DFT results

## BaSn3S4 (Cmcm, #63)
r2SCAN+rVV10 results
pressure derivative of the band gap: -158 meV/GPa
calculated ∂Eg/∂(ln V): 4.72 eV
calculated V(∂Eg^dir/∂V): 4.72 eV
hydrostatic bulk modulus: 29.8 GPa

## CsLiMgS2 (I-4m2, #119)
r2SCAN+rVV10 results
pressure derivative of the band gap: -30.3 meV/GPa
calculated ∂Eg/∂(ln V): 0.92 eV
calculated V(∂Eg^dir/∂V): 0.49 eV
hydrostatic bulk modulus: 30.4 GPa